Simulation summary

aqueous cleavage of the Si-C bond of Si(OH)F2-CH2SiH3 (a cluster model of SiC or SiCO) by water (helped by ethylenediamine), 3 further explicit waters, etchant at 1 mol/L, associative path | ωB97M-V/SMD//B3LYP-D4 (remark: this method missed its lab check) | effective activation Gibbs energy at 25 °C (maximum rise above the lowest preceding minimum, reactants included): 131.3 kJ/mol | log10 of the Eyring rate constant per bond (s⁻¹) at 25 °C and 1 M etchant: -10.2 | dilute-limit log k at 25 °C (k = second-order Eyring rate constant per bond in M⁻¹ s⁻¹): -7.8